formula & space group & system & theory & remark & result \\
\hline
monoclinic CsAsF4 & C2, No. 5 & (100) surface plane, slab thickness = 19.0 Å & HSE06 & - & electron affinity (EA) 1.48 eV \\
CaCuZnAl & R3m & - & r²SCAN & - & atomic volume 20.0 Å3/atom \\
rhombohedral La2Y3 & R-3m, No. 166 & (11-20) surface plane, slab thickness = 7.2 Å & r²SCAN & - & calculated bandgap 0.00 eV \\
CrP2 & C2/m & (100) surface, 3.5 Å film & r²SCAN & - & near-Fermi-level density of states (DOS, window half-width ≈ 0.2 eV) 0.650 states/eV per atom \\
cubic Ba2UCoS6 & Fm-3m, No. 225 & - & r²SCAN & - & near-Fermi-level density of states (DOS, window half-width ≈ 0.4 eV) 0.209 states/eV per atom; DOS spin polarization near E_F 55.14 %; largest atomic spin magnetic moment 1.220 μB \\
trigonal Fe7Co2 & P-3m1, No. 164 & (0001) surface plane, slab thickness = 14.6 Å & HSE06 & - & calculated bandgap 0.00 eV \\
In4S5Br & - & isolated sheet, dopant pair: middle & HSE06 & doubtful: it includes the strain energy of another functional's geometry & pairwise interaction energy ΔE_int (positive = repulsive) -0.242 eV \\
HfTa5C6 & P4/mmm & neutral C vacancy (site 2 of 4), 48-atom cell, from the pure elements & PBEsol & - & ΔE_f 0.82 eV \\